Calculated properties

## rhombohedral GaIn3O6 (space group R3)
HSE06@PBE results
calculated band gap E_g: 2.59 eV